Computed values

compound & space group & system & functional & remark & result \\
\hline
AgZn₂InTe₄ & No. 121 & Ag monovacancy & HSE06 hybrid DFT & - & transition level above valence band (0/-1) 0.05 eV; transition level below conduction band (0/-1) 1.48 eV \\
MnTa₂S₆ & No. 12 & - & r2SCAN+rVV10 & - & layer electron affinity 5.57 eV; layer thickness between outermost nuclei 3.62 Å; layer spacing in the crystal 5.96 Å; shortest contact between layers 3.42 Å \\
Ta3N5 & Cmcm & Si on N's site, site 8f at 0 0.31 0.07 & HSE06 hybrid DFT & further charges may be stable & transition level above valence band (+3/+1) 2.03 eV; transition level below conduction band (+3/+1) 0.21 eV; transition level above valence band (+1/-1) 2.15 eV; transition level below conduction band (+1/-1) 0.08 eV \\
AuOF & No. 148 & Cl at the O position & r2SCAN with HSE06 band edges & - & transition level above valence band (+1/0) 2.13 eV; transition level below conduction band (+1/0) 1.10 eV; transition level above valence band (0/-1) 2.92 eV; transition level below conduction band (0/-1) 0.31 eV \\
TbSF & No. 129 & Tb monovacancy & r2SCAN with HSE06 band edges & further charges may be stable & zero phonon line (electron capture at charge -2) 1.02 eV; relaxation energy (electron capture at charge -2) 0.60 eV; mean phonon energy (electron capture at charge -2) 31 meV; lower bound on the Huang Rhys factor (electron capture at charge -2) 19.2; classical barrier to nonradiative capture (electron capture at charge -2) 0.07 eV \\
rutile TiO2 & P42/mnm & O vacancy & r2SCAN with HSE06 band edges & further charges may be stable & emission width at 300 K (hole capture at charge +1) 0.56 eV \\
LaSiP3 & P21/c & interstitial H & r2SCAN with HSE06 band edges & - & transition level above valence band (+1/-1) 0.98 eV; transition level below conduction band (+1/-1) 0.29 eV \\
cubic double perovskite Ba₂YBiO₆ & - & (100) slab, outermost layer Ba₂O₂, subsurface YBiO₄, from the bulk band edges & HSE06 hybrid DFT & - & ionization energy 5.37 eV \\
3R-MoSeS & R3m & Mo vacancy & r2SCAN+rVV10 with HSE06 band edges & further charges may be stable & unpaired electrons (charge 0) 0.00; unpaired electrons (charge -1) 1; unpaired electrons (charge -2) 0.00; unpaired electrons (charge -3) 1 \\
Zr₉Pt₁₁ & No. 87 & (101) slab, outermost layer ZrPt, subsurface Pt and, on the other side, outermost layer ZrPt, subsurface Zr & r2SCAN meta-GGA & - & mean surface energy 1.69 J/m²; mean tensile surface stress averaged over directions 1.9 N/m \\
SrGa₂As₂O₇ & No. 155 & Er at the Sr position & r2SCAN with HSE06 band edges & The perfect crystal gains by a distortion that a defect or a carrier set off in another calculation, so it is probably unstable at 0 K, and these numbers are for the undistorted form & zero phonon line (hole capture at charge 0) 3.07 eV; relaxation energy (hole capture at charge 0) 2.15 eV; mean phonon energy (hole capture at charge 0) 36 meV; lower bound on the Huang Rhys factor (hole capture at charge 0) 58.9; classical barrier to nonradiative capture (hole capture at charge 0) 0.10 eV; emission peak if radiative (hole capture at charge 0) 0.92 eV \\
fergusonite LuTaO₄ & No. 15 & excess electron self-trapped as a small polaron & r2SCAN meta-GGA & - & trapping energy 0.64 eV; level below conduction band 1.61 eV; distortion energy 0.97 eV; hopping barrier 0.16 eV \\
GaAl₂P₃ & No. 9 & Al monovacancy, site 4a: 0.5 0.08 0.5 & HSE06 hybrid DFT & further charges may be stable & transition level above valence band (-1/-2) 1.30 eV; transition level below conduction band (-1/-2) 0.99 eV; transition level above valence band (-2/-3) 1.61 eV; transition level below conduction band (-2/-3) 0.68 eV \\
chalcopyrite BeSiN₂ & - & Be antisite on the Si site & r2SCAN with HSE06 band edges & - & emission width at 300 K (electron capture at charge -1) 0.75 eV \\
NaAuO₂ & No. 63 & (100) slab, outermost layer NaAuO₂, subsurface NaAuO₂, from the bulk band edges & HSE06 hybrid DFT & - & ionization energy 6.17 eV \\
MgCdZn₂Te₄ & No. 121 & (001) slab, outermost layer a half layer of Zn, subsurface 2 Te & r2SCAN+rVV10 & - & surface energy 0.48 J/m2 \\
Ba₃Zn₂P₄ & No. 12 & (201̄) slab, outermost layer a half layer of Ba, subsurface P & r2SCAN+rVV10 & - & work function 1.83 eV \\
monoclinic HfO2 & P21/c & Al on Hf's site next to Lu on Hf's site & HSE06 hybrid DFT & the host may rearrange around Al_Hf–Lu_Hf(+1); a lower state of Al_Hf–Lu_Hf(+1) may be missing; shallow levels aren't counted & highest stable charge 1 e \\
BaYCuTe₃ & No. 63 & Cu antisite on the Y site & r2SCAN+rVV10 with HSE06 band edges & further charges may be stable & unpaired electrons (charge -1) 1; unpaired electrons (charge -2) 0.00 \\
LiSi₂N₃ & No. 36 & interstitial Si & HSE06 hybrid DFT & - & transition level above valence band (-1/-2) 4.07 eV; transition level below conduction band (-1/-2) 2.44 eV; transition level above valence band (-2/-3) 5.62 eV; transition level below conduction band (-2/-3) 0.89 eV \\
Sr₂FeSbO₆ & No. 87 & (100) slab, outermost layer 2 O, subsurface Sr₂FeSbO₂ & r2SCAN+U & - & outer atoms move out from slab middle (O) -0.12 Å \\
Ge & - & pair made of a substitutional In atom and a substitutional N atom & HSE06 hybrid DFT & - & binding energy (positive if they attract) (In_Ge(-1) + N_Ge(+1) → In_Ge–N_Ge(0)) 1.32 eV; binding energy (positive if they attract) (In_Ge(-1) + N_Ge(0) → In_Ge–N_Ge(-1)) 0.98 eV \\
DySBr & No. 59 & (001) slab, outermost layer Br, subsurface Dy, from the bulk band edges & r2SCAN+rVV10 & 4f levels left out & ionization energy 7.14 eV \\
AsTeS₃ & No. 14 & (011) slab, outermost layer S, subsurface Te & r2SCAN+rVV10 & - & outer atoms move out from slab middle (S) -0.04 Å \\
Hf₂Ti₂C₃ & No. 12 & neutral Ti monovacancy, Ti-rich growth conditions & r2SCAN meta-GGA & - & unrelaxed formation energy 6.27 eV; change of net moment 0.0 μB \\
cubic AlP & - & P monovacancy & r2SCAN with HSE06 band edges & - & transition level above valence band (0/-1) 1.93 eV; transition level below conduction band (0/-1) 0.36 eV \\
Cu₂HgGeSe₂S₂ & No. 5 & F at the Se position, under the most favorable growth conditions for the defect & r2SCAN with HSE06 band edges & - & formation energy with Fermi level in mid gap 0.84 eV \\
CaAl2Si2-type BaMg2As2 & P-3m1 & Dy on Ba's site & r2SCAN+rVV10 with HSE06 band edges & 4f levels left out & transition level above valence band (+1/0) 1.64 eV; transition level below conduction band (+1/0) 0.03 eV \\
CaB2C2 & I4/mcm & La on Ca's site, in the growth that favours it most & r2SCAN with HSE06 band edges & - & formation energy with Fermi level at valence band top (charge +1) -0.83 eV; formation energy with Fermi level at valence band top (charge 0) 0.14 eV \\
KNaLaNbO₅ & No. 129 & Mg at the Na position, under the most favorable growth conditions for the defect & r2SCAN with HSE06 band edges & further charges may be stable & formation energy with Fermi level in mid gap -0.86 eV \\
Sc5SiTe4 & I4/m & - & r2SCAN meta-GGA & - & net moment 0.07 μB/atom \\
Ag₂MgInF₇ & No. 74 & neutral Mg monovacancy, Mg-rich growth conditions & r2SCAN meta-GGA & - & unrelaxed formation energy 12.54 eV \\